We ran DFT-HSE06 on substitutional Cr on the Si site in 3C-carborundum (space group #216) (3C polytype, charge +1, spin 1/2, about D2d symmetry, nucleus: Cr with 4 C at 1.89 to 1.90 Å, part of the defect and with the most spin) (remark: transition-metal guests' couplings missed their lab check; the orbital term is left out, and may be large) and found that its A_iso(⁵³Cr) is 16.3 MHz and its b(⁵³Cr) (hyperfine convention A∥ = a_iso + 2b) is 23.5 MHz.
When substitutional Cr on the B site in c-boron nitride (charge 0, spin 3/2, about C2v symmetry, nucleus: Cr with 4 N at 1.81 to 1.82 Å, part of the defect and with the most spin) is calculated with PBEsol on HSE06 geometries (remark: transition-metal guests' couplings missed their lab check; the orbital term is left out, and may be large), the A_iso(⁵³Cr) is 15.1 MHz and the b(⁵³Cr) (hyperfine convention A∥ = a_iso + 2b) is 4.55 MHz.